Simulation summary

[DFT-PBEsol] Ru replacing Ti at the (011) twin boundary in C54-phase TiSi2, 1 solute atom per 1.13 nm², axes chosen with a < b < c (remark: not checked against measurements): energy change on moving the solute from a substitutional site in bulk TiSi2 to the most stable segregation site = 0.09 eV